Computed values

At the GGA-PBEsol level, LiAgF (P2/m) (superlattice with 1/1 periodicity) shows a heat of formation of -1.52 eV per atom.

According to PET-OMAD-S (machine-learned potential), In₃AsSb₂ (P3m1) has a heat of formation of -0.10 eV per atom.

According to PBE+D3, a sheet of Bi₂SeTe₂ (remark: doubtful: it includes the strain energy of another functional's geometry) has a heat of formation of -0.24 eV per atom.

At the LDA level, NaLiTa₂O₆ (R3) shows a heat of formation of -3.01 eV per atom.

According to GGA-PBE, TiAlW₄ (Cmmm) (superlattice with 1/1 periodicity) has a heat of formation of -0.01 eV per atom.

At the SevenNet-0 (machine-learned potential) level, Zr₃Nb₃Hg₂ (R3̄) (superlattice with 2/2 periodicity) shows a heat of formation of 0.02 eV per atom.

According to r²SCAN, NaAgO (P4/mmm) (superlattice with 2/2 periodicity) has a heat of formation of -0.67 eV per atom.

According to r²SCAN, Y₂Fe₂CuNi₆Pt (P6̄m2) (superlattice with 1/1 periodicity) (remark: doubtful: it includes the strain energy of another functional's geometry) has a heat of formation of -0.29 eV per atom.

At the GGA-PBE level, stannite-type Cu₂MnSnSe₄ shows a heat of formation of -0.33 eV per atom.

At the r²SCAN level, CsSnCl2Br (P4/mmm) shows a heat of formation of -1.56 eV per atom.

According to PET-OMAD-S (machine-learned potential), BaSrPt₂As₂ (P3̄m1) (superlattice with 3/3 periodicity) has a heat of formation of -0.96 eV per atom.

At the PBE+D3(BJ) level, a sheet of InGaO₂ shows a heat of formation of -1.18 eV per atom.

According to SevenNet-0 (machine-learned potential), TiNbRu₄Al₂ (P4/mmm) (superlattice with 1/1 periodicity) has a heat of formation of -0.71 eV per atom.

According to rev-vdW-DF2, SnGe3S2Te2 (Pm) has a heat of formation of -0.25 eV per atom.

At the GGA-PBE level, ZnCdO₂ (Cm) shows a heat of formation of -1.20 eV per atom.

According to GGA-PBEsol, KLaTi₂O₆ (P4/mmm) has a heat of formation of -3.19 eV per atom.